Simulation summary

When the gallium aluminum oxide Ga₄Al₂O₉ (C2/m, No. 12) is calculated with r²SCAN, the bulk modulus is 190 GPa. When the Hf-Pd-Au compound Hf₂PdAu₃ (P4mm, No. 99) (spin-orbit: if heavy) is calculated with Eliashberg theory (on r2SCAN's linear response, with PBEsol's spin-orbit correction), the superconducting temperature by isotropic Eliashberg theory in r2SCAN, with any correction for spin-orbit coupling is 0.0 K, the superconducting temperature by anisotropic Eliashberg theory in r2SCAN, with any correction for spin-orbit coupling is 0.0 K, the electron-phonon coupling λ is 0.213, the logarithmic mean energy of the phonons that couple is 10.6 meV, the Sommerfeld coefficient γ in r2SCAN, with any correction for spin-orbit coupling is 3.70 mJ/(mol K²) and the product of λ and the phonons' mean square energy in r2SCAN, with any correction for spin-orbit coupling is 32 meV². We ran anisotropic Eliashberg theory in PBEsol on Ti₂GeC MAX phase and found that its superconducting temperature by anisotropic Eliashberg theory is 0.3 K. In the lab, it shows a superconducting temperature of 9.8 K (electrical resistance). When the Fe-Co compound Fe₄Co₃ (R3̄m, No. 166) is calculated with r2SCAN, quasi-harmonic to first order, the mean linear thermal expansion at 300 K by r2SCAN is 8.7 10⁻⁶/K, the mean linear thermal expansion from 300 to 1000 K by r2SCAN is 9.4 10⁻⁶/K, the mean Grüneisen parameter at 300 K by r2SCAN is 1.54 and the thermal pressure coefficient at 300 K by r2SCAN is 5.10 MPa/K. We ran r²SCAN on the (101̄0) facet of MAX-phase GaMo₂C and found that its work function is 4.19 eV. We ran r²SCAN on ordered CdSe₀.₅S₀.₅ (Pna2₁, No. 33) (temperature: 300) and found that its lattice thermal conductivity in its best direction at 300 K by the Boltzmann equation in r2SCAN is 7.34 W/(m K), its mean lattice thermal conductivity with one isotope of each element at 300 K by the Boltzmann equation in r2SCAN is 6.90 W/(m K), its share of the heat-carrying phonons' scattering that is by four-phonon collisions at 300 K by the Boltzmann equation in r2SCAN is 33.3 %, its free path beyond which half of the heat is carried at 300 K by the Boltzmann equation in r2SCAN is 231.1 nm, its lattice thermal conductivity along a at 300 K by the Boltzmann equation in r2SCAN is 6.93 W/(m K) and its lattice thermal conductivity along b at 300 K by the Boltzmann equation in r2SCAN is 6.05 W/(m K). When the Ni-Al compound Ni₇Al (Fm3̄m, No. 225) is calculated with r²SCAN, the largest atomic moment is 0.89 μB, the magnetisation is 0.54 T, the size of the spin polarisation at Fermi level is 64 % and the lead of parallel spins over the best other order is 37 meV per magnetic atom. We ran linear response in PBEsol on the lanthanum zinc oxide La₃ZnO (Imma, No. 74) and found that its electron-phonon coupling λ is 0.48.